Calculated properties

P63/mmc Ru(0001) on Pnma YAlO3(001), fit 2 / r²SCAN+rVV10 / shortest interfacial contact distance: 2.05 Å / interface dipole potential: 1.23 eV
cubic Au (111) deposited on trigonal BaMg2Sb2 (0001) / r²SCAN+rVV10 / shortest interfacial contact distance: 2.57 Å / interface dipole potential: 1.74 eV
cubic PtIn2 (111) deposited on hexagonal Si3N4 (0001) / r²SCAN+rVV10 / shortest interfacial contact distance: 2.06 Å / interface dipole potential: -1.87 eV
P6/mmm YCu5(10-10) on Pbca ZnSb(001) / r²SCAN+rVV10 / shortest interfacial contact distance: 2.32 Å / interface dipole potential: -0.835 eV
cubic HoHg (110) deposited on monoclinic ZrSe3 (001) / r²SCAN+rVV10 / shortest interfacial contact distance: 2.97 Å / interface dipole potential: -0.999 eV
hexagonal Hf (10-10) deposited on orthorhombic MgSiN2 (100) / r²SCAN+rVV10 / shortest interfacial contact distance: 2.02 Å / interface dipole potential: 0.405 eV
cubic ZnTe (110) deposited on cubic Y3Al5O12 (110) / r²SCAN+rVV10 / shortest interfacial contact distance: 1.93 Å
hexagonal Ti3Al (10-10) deposited on trigonal BaSb2O6 (11-20) / r²SCAN+rVV10 / shortest interfacial contact distance: 1.90 Å / interface dipole potential: -0.747 eV
Fd-3m NdPt2(110) on Pnma SrSnO3(001), fit 2 / r²SCAN+rVV10 / shortest interfacial contact distance: 2.24 Å / interface dipole potential: -0.489 eV
cubic HoHg (110) deposited on tetragonal NbBO4 (110) / r²SCAN+rVV10 / shortest interfacial contact distance: 2.15 Å
orthorhombic CuSe2 (101) deposited on cubic PbTiO3 (100) / r²SCAN+rVV10 / shortest interfacial contact distance: 2.77 Å / interface dipole potential: -0.163 eV
I4/mmm MoSi2(001) on Fm-3m BaS(100), fit 2 / r²SCAN+rVV10 / shortest interfacial contact distance: 2.41 Å / interface dipole potential: 2.40 eV
W (100) (Im-3m) deposited on tetragonal CuAlTe2 (001) / r²SCAN+rVV10 / shortest interfacial contact distance: 2.65 Å / interface dipole potential: -0.812 eV
P63/mmc V2AlC(0001) on P42/nmc ZrO2(001) / r²SCAN+rVV10 / shortest interfacial contact distance: 1.98 Å / interface dipole potential: 0.853 eV
cubic CuAu3 (111) deposited on hexagonal MoS2 (0001) / r²SCAN+rVV10 / shortest interfacial contact distance: 2.60 Å / interface dipole potential: 0.470 eV
Fm-3m Pt(111) on P-3m1 BaMg2Sb2(0001) / r²SCAN+rVV10 / shortest interfacial contact distance: 2.57 Å / interface dipole potential: 2.39 eV
P-3m1 PdTe2(0001) on F-43m AlSb(110) / r²SCAN+rVV10 / shortest interfacial contact distance: 2.67 Å / interface dipole potential: 0.320 eV
I4/mmm In(110) on P2/c ScTaO4(110), fit 2 / r²SCAN+rVV10 / shortest interfacial contact distance: 2.33 Å / interface dipole potential: 0.286 eV
orthorhombic HfGe2 (001) deposited on monoclinic BaO2H2 (10-1) / r²SCAN+rVV10 / shortest interfacial contact distance: 2.04 Å / interface dipole potential: 2.04 eV
tetragonal MnGa (001) deposited on cubic KTaO3 (110), fit 2 / r²SCAN+rVV10 / shortest interfacial contact distance: 2.02 Å
Pm-3m SrTiO3(100) on P-43m Cu3NbSe4(100) / r²SCAN+rVV10 / shortest interfacial contact distance: 1.84 Å
Pmmn Ag3Sn(001) on P42/mnm SnO2(101) / r²SCAN+rVV10 / shortest interfacial contact distance: 2.24 Å / interface dipole potential: -1.34 eV
cubic MgAg (100) deposited on cubic MgO (100) / r²SCAN+rVV10 / shortest interfacial contact distance: 2.62 Å / interface dipole potential: 1.13 eV
orthorhombic CaTiO3 (100) deposited on rhombohedral BiAlO3 (11-20) / r²SCAN+rVV10 / shortest interfacial contact distance: 1.86 Å